{"formula": "diamond cubic Si", "sg": "Fd-3m", "case": "vacancy of Si next to a vacancy of Si, charge +1, spin 1/2, about C2h symmetry, nucleus: Si with 4 Si at 2.35 to 2.38 Å, 3.81 Å from the atom with the most spin, mean of 4 alike", "xc": "HSE06", "remark": "the ground state is unsure; not the lowest state that a search found; the isotropic part lacks core polarization", "²⁹Si A-tensor principal component of least magnitude [MHz]": -13.6, "²⁹Si A-tensor principal component of second-largest magnitude [MHz]": -14.3, "²⁹Si principal hyperfine coupling constant of largest magnitude [MHz]": -18.7}